Task: estimate the rev-vdW-DF2 result for a neutral Re antisite on the S site (site 3 of 4) in ReW<sub>2</sub>NbS<sub>8</sub> [Pmm2, No. 25] (24-atom simulation cell).
Answer: average outward displacement of the defect's nearest neighbors 0.045 Å and maximum host-atom displacement 0.204 Å

Task: estimate the LDA result for a neutral Ni vacancy (site 1 of 2) in Ni<sub>3</sub>CoSi<sub>8</sub> [P4/mmm, No. 123] (48-atom simulation cell).
Answer: average outward displacement of the defect's nearest neighbors -0.105 Å and maximum host-atom displacement 0.144 Å

Q: What does LDA give for a neutral La vacancy (site 7 of 7) in PdRuLa<sub>7</sub>Te<sub>2</sub> [Cm, No. 8] (33-atom simulation cell)?
A: The average outward displacement of the defect's nearest neighbors is 0.172 Å and the maximum host-atom displacement is 0.646 Å.

Task: estimate the GGA-PBEsol result for a neutral Ta vacancy in Ta<sub>2</sub>ZrC<sub>3</sub> [P-3m1, No. 164] (24-atom simulation cell).
Answer: average outward displacement of the defect's nearest neighbors 0.059 Å and maximum host-atom displacement 0.068 Å